Calculated properties

Tl2MgSe4 in R-3m (lattice parameters set to MgIn2Se4 values) was studied in r2SCAN+D3(BJ), where its lowest optical-branch frequency at the BZ center (negative for an imaginary mode) equals 19.97 cm⁻¹.

wurtzite magnesium telluride (-3% [11-20] uniaxial strain, lateral dimensions fixed) was studied in r2SCAN (remark: without LO-TO splitting), where its highest-frequency Γ mode without LO–TO splitting equals 277 cm⁻¹.

Ba2Sb2Se5 in P2_1/c was studied in r2SCAN, where its mass density equals 5.120 g/cc, its average nearest-neighbor distance equals 2.749 Å, its a-axis length equals 9.005 Å, its b equals 9.447 Å, its unit-cell parameter c equals 7.080 Å and its β (conventional cell) equals 100.5 degrees.

silicon tetrafluoride in I-43m (under 2 GPa pressure) was studied in PET-MAD-S 1.6+D3(BJ) (machine-learned potential) (remark: without LO-TO splitting), where its highest-frequency Γ mode without LO–TO splitting equals 966 cm⁻¹.

Within rev-vdW-DF2, CoCdS2 in P-4m2 (remark: not the ground state; doubtful: it relaxed to a cell whose proportions differ from the given one's by over 8%) is found to have a mean atomic volume of 20 Å³ per atom.

kotulskite (PdTe) in P63/mmc (-2.25% uniaxial strain along [0001], other dimensions held) was studied in HSE06, where its lowest optical-branch frequency at the BZ center (negative for an imaginary mode) equals 76.50 cm⁻¹.

CaBiS3 in C2/m was studied in HISS+SOC, where its calculated band-gap energy equals 1.8 eV.

ZnNiLu2 in Fm-3m was studied in HSE06 (remark: doubtful: it includes the strain energy of another functional's geometry), where its ΔEf equals -0.4 eV atom⁻¹.